Simulation summary

Task: estimate the r2SCAN meta-GGA result for Ca3Au4Ge2 (C2/m).
Answer: average volume per atom 21.8 Å³ per atom